According to rev-vdW-DF2, CCHCCHC adsorbed on Ni(111) (remark: this method missed its lab check) has a formation energy with CH₄(g) and H₂(g) as reference states of 6.32 eV. According to r2SCAN+rVV10, a parallel-plate capacitor of wurtzite-type ZnO(0001) with both Al(111) plates grounded (8 cation planes thick, fcc Al strained to fit the film, single domain) (remark: not checked against measurements; an electrode reconstructed; an interface reacted) has an out-of-plane lattice strain in the center of the film relative to bulk under the same in-plane strain of 0.0 %. At the harmonic transition-state theory on RPBE//rev-vdW-DF2 level, the reaction cyclo[C(CH3)CH2CH2CHCH]* → MeCpH* + H* on Ru(0001) (MeCpH: 1-methylcyclopentadiene) shows a 200 °C forward rate constant, log10(k/s⁻¹) of 10.1, a 300 °C forward rate constant, log10(k/s⁻¹) of 10.7, a 400 °C forward rate constant, log10(k/s⁻¹) of 11.1 and a log10 of the backward rate constant in site⁻¹ s⁻¹ at 300 °C and unit coverages of 6.3. At the r2SCAN+rVV10 + harmonic transition-state theory on rescaled r2SCAN geometries and vibrations level, interstitial B diffusion in cubic OsAl in Pm3̄m (remark: not checked against measurements) shows a log₁₀[D(100 °C)/(m² s⁻¹)] of -30.1, a log₁₀[D(400 °C)/(m² s⁻¹)] of -19.1, a log₁₀[D(800 °C)/(m² s⁻¹)] of -14.0, an Arrhenius activation energy Ea of diffusion at 400 °C of 1.83 eV and a base-10 logarithm of the Arrhenius prefactor for diffusion in m²/s at 400 °C of -5.5. According to HSE06 on r2SCAN geometries, an O atom (bonded to 4 Zn at 1.89 to 2.06 Å) in amorphous gallium zinc oxide with an atomic Ga:Zn ratio of 1:5 (non-defective cell, melt-quench realization 1) (remark: such values missed their lab check; a learned potential made the glass) has a C_Q (e²qQ/h) of ¹⁷O of 4.87 MHz. According to one-shot HSE06 on r2SCAN+rVV10 orbitals and geometries, an unsupported (1̄01) nanosheet comprising 8 cationic layers of m-HfO₂ (P21/c) (NH substituted for O on both faces, 1 per face per 35 Å² cell) (remark: not checked against measurements; sensitive to the arrangement of H; the k-mesh can miss a band edge) has an average ionization potential of the two surfaces of 6.24 eV, an electron affinity χ (two-surface average) of 1.41 eV and a computed band gap (counting any surface states) of 4.83 eV. According to r2SCAN+rVV10, polar orthorhombic (Pca21) Hf0.5Zr0.5O2 with Y on 3.12% of the cation sites, Gd on 3.12% of the cation sites and compensating vacancies on 1.56% of the O sites (stress-free, one quasi-random Hf15Zr15YGdO63 cell) (remark: not checked against measurements) has an a-axis lattice constant of 5.266 Å, a lattice constant b of 5.055 Å and a cell length c of 5.092 Å. At the DFT-HSE06 level, interstitial Mo in cubic SrTiO3 in Pm-3m (remark: a lower state may be missing; a further charge may be stable; this method missed its lab check) shows a q_max (stable charge states) of 6 e and a q_min (lowest stable charge state) of 0.00 e.